With GFN1-xTB (tight binding), we obtain for titania-II (Pbcn, orthorhombic) (under +5.4% shear between [001] and [100]) an E_strain of 8.660 meV atom⁻¹ and a shear stress of 5.617 GPa.